DFT results

PET-OMat-S (machine-learned potential) predicts that a neutral Cu vacancy in hcp Cu in P63/mmc (36-atom cell, from the pure elements) has a formation energy of 1.10 eV. Measurements on Cu (fcc, Fm-3m) find a vacancy formation energy of 1.27 eV (quenching).
r²SCAN+rVV10 gives a neutral Se vacancy in Be4TeSe3 in P-43m (32-atom cell, from the pure elements) (remark: doubtful: it includes the strain energy of another functional's geometry) a formation energy of 5.32 eV.
PBEsol+D3(BJ) predicts that a neutral F interstitial in stishovite (SiO2) in P42/mnm (24-atom cell, O-rich) (remark: doubtful: it includes the strain energy of another functional's geometry) has a formation energy of 4.89 eV.
r²SCAN+D3(BJ) gives a neutral S vacancy (site 6 of 7) in Ta3NbS7Se in P3m1 (36-atom cell, from the pure elements) a formation energy of 2.81 eV.
PET-OMAD-S (machine-learned potential) predicts that a neutral Ge vacancy (site 3 of 3) in SnGe7 in I-42m (32-atom cell, Sn-rich) has a formation energy of 1.93 eV.
rVV10 predicts that the neutral point defect Cu_i in SnGeO2 in P4/nmm (32-atom supercell, elemental reference states) has a formation energy of 2.52 eV.
DFT (PBE) predicts that the neutral point defect Vac_O in calcite-type GaBO3 (40-atom supercell, elemental reference states) has a formation energy of 5.69 eV.
DFT (PBE) predicts that the neutral point defect H_i in FeB-type TiSi in Pnma (Si-rich limit, 32-atom supercell) has a formation energy of 0.22 eV.
PET-OMat-S (machine-learned potential) gives the neutral point defect Hf_Zr in HfZrSe4 in I-4m2 (30-atom supercell, elemental reference states) a formation energy of 0.08 eV.
rev-vdW-DF2 predicts that the neutral point defect Nb_i in SnHfNb2S8 in P3m1 (48-atom supercell, elemental reference states) (remark: doubtful: it includes the strain energy of another functional's geometry) has a formation energy of -1.14 eV.
DFT (PBEsol) gives the neutral point defect Mo_Ti in HfTiMo2Si4 in C2/m (32-atom supercell, elemental reference states) a formation energy of 0.88 eV.
PBE+D4 gives the neutral point defect Ga_Al (site 2 of 2) in InGaAl2N4 in P2221 (32-atom supercell, elemental reference states) (remark: doubtful: it includes the strain energy of another functional's geometry) a formation energy of 1.80 eV.
DFT (PBEsol) gives a neutral O interstitial in GaAlP2 in R3m (under +4.5% of biaxial strain in the (0001) plane ({111} on the underlying cubic axes), 28-atom cell, from the pure elements) a formation energy of -2.40 eV.
DFT (PBEsol) gives the neutral point defect Vac_O in KCaCO3F in P-6m2 (28-atom supercell, elemental reference states) (remark: doubtful: it includes the strain energy of another functional's geometry) a formation energy of 4.86 eV.
DFT (r2SCAN) predicts that the neutral point defect Vac_O (next to 1 Si) in Mg4SnSiO8 in F-43m (28-atom supercell, elemental reference states) has a formation energy of 6.69 eV.
DFT (r2SCAN) gives the neutral point defect Vac_Zn (site 5 of 5) in MgZn5S3Te3 in Pm (24-atom supercell, elemental reference states) (remark: doubtful) a formation energy of 2.60 eV.
SevenNet-0 (machine-learned potential) gives the neutral point defect Vac_Sb in breithauptite (NiSb) (Sb-rich limit, 48-atom supercell) a formation energy of 1.64 eV.
PW91 gives the neutral point defect Vac_Si (site 2 of 2) in GeSi3O8 in P2/m (48-atom supercell, elemental reference states) (remark: doubtful: it includes the strain energy of another functional's geometry) a formation energy of 13.49 eV.
DFT (PBEsol) predicts that the neutral point defect Ta_Hf in HfTa2C3 in P-3m1 (24-atom supercell, elemental reference states) has a formation energy of 0.92 eV.
PET-OMat-S (machine-learned potential) predicts that the neutral point defect Vac_Sn in LuNi4Sn in F-43m (24-atom supercell, elemental reference states) has a formation energy of 1.54 eV.
DFT (r2SCAN) gives a neutral As interstitial in GaAs in R-3m (28-atom cell, As-rich) a formation energy of 3.01 eV.
DFT (r2SCAN) gives the neutral point defect Vac_Ga in a sheet of GaSe (Se-rich limit, 36-atom supercell) a formation energy of 1.87 eV.
DFT (PBE) gives the neutral point defect Vac_Si (site 3 of 5) in SnSi5C6 in P3m1 (36-atom supercell, elemental reference states) a formation energy of 7.20 eV.
LAK predicts that a neutral Ru vacancy in TaRuN in P4/nmm (24-atom cell, from the pure elements) (remark: doubtful: it includes the strain energy of another functional's geometry) has a formation energy of 0.31 eV.